Calculated properties

With r2SCAN, we obtain for TaV4W [F-43m, no. 216] a colour CIELAB (L*) of 84, a colour CIELAB (a*) of -2, a colour CIELAB (b*) of 2 and a colour CIELAB (C*) of 3.

Calculations on La6Mg23Se [Fm-3m, no. 225] with r2SCAN yield a colour CIELAB (L*) of 86, a colour CIELAB (a*) of 0.00, a colour CIELAB (b*) of 7 and a colour CIELAB (C*) of 7.